| Compound | Case | Functional | Remark | ¹⁷O quadrupole coupling constant (C_Q) [MHz] |
|---|---|---|---|---|
| amorphous In-Ga-Zn-O (In:Ga:Zn = 4:1:1) | O atom (bonded to 3 In and 1 Zn; 3.16 Å from the defect) at an O vacancy holding one H (charge +1; as H on metal; the missing O was bonded to 3 In and 1 Ga; nearest metals In at 2.2 Å, In at 2.2 Å, In at 2.3 Å, Ga at 2.4 Å and In at 3.1 Å) | LAK on r2SCAN geometries | such values missed their lab check; a learned potential made the glass | 2.57 |
| amorphous In-Ga-Zn-O (In:Ga:Zn = 1:3:2) | O atom (bonded to 3 Ga; 2.92 Å from the defect) at interstitial H (charge -1; as a hydroxyl; nearest metals Ga at 2.5 Å, Zn at 2.5 Å, Ga at 2.6 Å, In at 3.0 Å and Zn at 3.4 Å) | LAK on r2SCAN geometries | such values missed their lab check; a learned potential made the glass; metals trap two of the electrons, and in HSE06 such forms are almost never as stable as charge +1 | 5.04 |